First-principles data

| compound | system | method | remark | reactive adsorption energy from the gas (negative if exothermic) [eV] |
|---|---|---|---|---|
| Si(OEt)4 adsorbed on bare TiN(111), ending in Ti | coverage 0.68 per nm², reacted: split into SiC6H15O3 (on Ti) and C2H5O (on Ti), 1 Si-O bond opened | vdW-DF2 | the same calculation in r2SCAN+rVV10 missed its lab check; other products may be lower | -3.91 |
| trisilylamine adsorbed on Ge(100)-(2×1), with one OH and one H on each dimer, and every OH on the same side of the row | coverage 0.78 per nm², reacted: split into Si3NOH9 (with OH from the surface, unbound) and H (on Ge), 1 Si-H bond opened | rev-vdW-DF2//r2SCAN+rVV10 | not checked against measurements; other products may be lower | -1.45 |